Computed values

| Crystal | Space group | System | Theory | Remark | Result |
|---|---|---|---|---|---|
| the reaction CH2CCHCCH2* + O* → CH2CCHCCH* + OH* on Mo(111) | - | - | r2SCAN+rVV10//rev-vdW-DF2 | the same calculation in rev-vdW-DF2 missed its lab check | Ea relative to separately adsorbed reactants 1.18 eV |
| perovskite-type KTaO3 | - | (001) epitaxial film at a biaxial misfit strain of -2%, P4mm phase | r2SCAN+rVV10 | not checked against measurements | effective number of neighbours coordinating tantalum 5.7; maximum displacement of tantalum atoms from their ideal sites 0.12 angstrom; maximum displacement of oxygen atoms from their ideal sites 0.01 angstrom |
| InAl7N8 | Cm | interstitial Li, an ordered alloy | DD-RSH-CAM | - | nearest-neighbour Li–N distance, charge state +1 1.87 angstrom |
| dried non-crystalline SiO2 with strained, surface-exposed Si and free OH at an areal density of 1.4 nm⁻² | - | O atom (bonded to H and O; donating an H bond to O) of intact adsorbed H2O2, areal coverage of 0.69 per square nanometer | HSE06 ΔSCF on r2SCAN+rVV10 geometries | not checked against measurements; one small patch, and a learned potential made the glass; the surface is metastable, as it has a lower form; less sure, as electrons probably drifted into a level that the hole pulls down | ΔEB(O 1s) relative to gas-phase H2O2 (O bonded to H and O) -0.49 eV |
| bare TiC(100) | - | - | rev-vdW-DF2 | - | vacuum work function 4.7 eV |
| polar orthorhombic (Pca21) ZrO2 with Y on 6.25% of the cation sites and F on 3.12% of the anion sites | - | stress-free, one quasi-random Zr30Y2O62F2 cell, uniform polarization reversal with oxygen crossing the cation planes, through Pbcm | r2SCAN+rVV10 | this method missed its lab check; real films switch at far lower fields | intrinsic coercive field for forward switching, from the steepest slope of the energy path 13.5 MV/cm; intrinsic coercive field from max. dE/dP along the path, backward switching 13.5 MV/cm |
| gas-phase reaction WF6 + H2O → WF5(OH) + HF | - | - | CCSD(T)//PBE0-D3(BJ) | not checked against measurements; the barrier from the reactants' complex may be much higher | single-step enthalpy barrier at 298 K from separated reactants 78.5 kJ mol⁻¹ |
| interstitial H near the interface of Si3N4 on the polar faces of GaN | - | 5.4 Å into the GaN from interface 2, the N face, (000-1), of GaN against Si3N4, bonded to 1 Ga + 1 N at charge +1, bonded to 3 Ga at charge -1 | HSE06 | one site in one model | net spin polarization N↑ − N↓ in charge state +1 0.00 μ_B; d_min of the H atom (bond to N, q = +1) 1.009 angstrom; atomic charge of H in the intrinsic atomic orbital basis, charge state +1 0.24 e |